1. orthorhombic Ag$_{8}$Au$_{4}$Bi in Pmm2, no. 25: r²SCAN theoretical band gap with SOC 0.00 eV
2. CeHfFe2H6 in R-3m: r²SCAN average net Bader charge per Ce atom 1.81 e, average net Bader charge per Hf atom 1.74 e, average net Bader charge per Fe atom -0.18 e, average net Bader charge per H atom -0.53 e
3. monoclinic Rb$_{2}$NaGaO$_{3}$ in C2/m, no. 12: r²SCAN cell volume per atom 17.4 Å³ per atom
4. cubic Cs$_{2}$SBr$_{6}$ in Fm$\bar{3}$m, no. 225: r2SCAN+rVV10 average atomic basin volume of cesium from Bader analysis 35.6 Å3, average atomic basin volume of sulfur from Bader analysis 14.1 Å3, average atomic basin volume of bromine from Bader analysis 35.0 Å3